Computed values

DFT (PBEsol) run on zinc blende SiC, Ni_Si center, in the q = +2 charge state (remark: from a small supercell, whose images affect the defect strongly) finished: on-site IFC of Ni (isotropic) = 16.3 eV/Å²